DFT results

Task: estimate the DD-PBE0 result for O interstitial defect in amorphous InGaZnO4, cooling rate = 3 K/ps (at a site where it rests at charge 0 as a peroxide ion, with O bonded to Ga at 1.89 Å, In at 2.19 Å, and O bonded to Zn at 1.96 Å, In at 2.25 Å, Ga at 2.33 Å, Fermi level at the conduction band minimum, against ½O2) (remark: a learned potential made the glass; not checked against measurements, and a related check on crystals missed; one site in one model).
Answer: defect formation energy E^f[X^q] for q = 0 1.01 eV and defect formation energy E^f[X^q] for q = -2 -2.16 eV